DFT results

bare Mo(110) substrate, ordered monolayer of the carboxylic acid C13H26O2 (R-COOH → RCOO* + ½ H2, R = dodecyl), packing density 4.77 molecules/nm², 1 per supercell / BEEF-vdW on rev-vdW-DF2 geometries (remark: this kind of calculation missed its lab check; such changes were mostly too negative; a carboxylate has bent over, and binds through its carbon too) / work function shift ΔΦ on coating: -0.72 eV
tetragonal titanium trialuminide (Al3Ti) (I4/mmm), interstitial Ti, TiAl3 prototype, Pearson symbol tI8 / r²SCAN (remark: a host atom left its site as it relaxed) / defect relaxation volume (256-site supercell): 26.7 Å^3 / distance from the point-defect atom to the closest aluminum atom: 2.47 Å
a-InGaZnO4 at a low density of 5.24 g/cm³, O atom (neighbours Ga at 1.78 Å (which has 2 O), Zn at 1.94 Å (4 O), Zn at 1.96 Å (4 O); 2.9 Å from the defect) at an O vacancy holding one H (charge 0; as H on metal; the missing O was bonded to 2 Ga and 1 Zn; nearest metals Ga at 1.7 Å, Ga at 1.8 Å, Zn at 3.1 Å, Zn at 3.4 Å and In at 3.8 Å) / HSE06 on r2SCAN geometries (remark: not checked against measurements; a learned potential made the glass; this form is never the stable one in HSE06) / isotropic ¹⁷O hyperfine constant a_iso: -24.7 MHz / principal ¹⁷O hyperfine coupling constant of smallest magnitude: -11.1 MHz / principal ¹⁷O HFCC (middle in magnitude): -11.5 MHz / ¹⁷O HFC tensor principal value of greatest magnitude: -51.4 MHz
the reaction Mo(NH2)Br4* → Mo(NH2)Br3* + Br* on Mo/N-terminated β-Mo2N(001) / RPBE//rev-vdW-DF2 / activation barrier relative to the adsorbed reactant: 0.15 eV